Computed values

| Crystal | Symmetry | Method | Electrons per atom (filled shells, Cs 5p) | Band centre from the valence band top (filled shells, Cs 5p) [eV] | Electrons per atom (filled shells, I 5p) | Band centre from the valence band top (filled shells, I 5p) [eV] |
|---|---|---|---|---|---|---|
| Cs2NaLi2I5 | C2/m | r²SCAN+rVV10 | 6.0 | -7.08 | 5.7 | -0.91 |